DFT results

Compound; System; Method; Remark; out-of-plane IR intensity per cell [km/mol]
bare Si(001) slab with the (2×1) reconstruction; "band of the scissor of SiH2 bonded to two Si (mixed with the scissor of SiH2 bonded to Si; one mode per cell) at the reacting site after the step Si2H6(g) → Si2H5* + H* (at the two atoms of one dimer (bare Si and bare Si)), 2.4 nm² supercell"; r²SCAN+rVV10; "not checked against measurements; this method's intensities are noisy on Si and Ge, and weak ones by twofold or more; the product may have lower forms"; 47